DFT results

clean Mo(110), C atom (in C12H11Mo; bonded to H and 2 C, and to 2 Mo of the surface) of reacted Mo(C6H6)2 (split into C12H11Mo (on Mo) and H (on Mo)), surface coverage 0.89 nm⁻²; r2SCAN+rVV10 (remark: other products may be lower); length of the C–H bond 1.14 angstrom; shortest C–C bond 1.44 angstrom; C-C bond length (max) 1.47 angstrom; d_min(C_ads–Mo_surf) 2.17 angstrom; d_max(C–Mo_surf) 2.36 angstrom; height along the surface normal, measured from the adsorbate-free slab's topmost heavy atom 1.8 angstrom
SiO2 (amorphous, 4.1 surface OH per nm²), C atom (in a molecule with no bond to the surface; bonded to H and 2 N; C-N 1.32 to 1.36 Å) of intact adsorbed 1,2,4-triazole, surface coverage 0.69 nm⁻²; r2SCAN+rVV10 (remark: one small patch, and a learned potential made the glass; the surface is metastable, as it has a lower form); length of the C–H bond 1.08 angstrom; height along the surface normal, measured from the adsorbate-free slab's topmost heavy atom -0.4 angstrom
hydroxylated monoclinic HfO2 (-111) facet with 2.3 terminal OH and 2.3 μ-OH groups per nm², C atom (bonded to H, 2 C and Hf; one of 5 alike) of intact adsorbed HfCp(NMe2)3, surface coverage 0.76 nm⁻²; r2SCAN+rVV10; length of the C–H bond 1.08 angstrom; length of the C–C bond 1.41 angstrom; length of the C–Hf bond 2.53 angstrom; height along the surface normal, measured from the adsorbate-free slab's topmost heavy atom 3.2 angstrom
bare Ru(0001), C atom (bonded to 2 H, N and C; one of 2 alike) of intact adsorbed trimethyl(pyrrolidino)silane, coverage 0.99 per nm²; r2SCAN+rVV10; length of the C–H bond 1.10 angstrom; length of the C–N bond 1.51 angstrom; length of the C–C bond 1.51 angstrom; height along the surface normal, measured from the adsorbate-free slab's topmost heavy atom 2.9 angstrom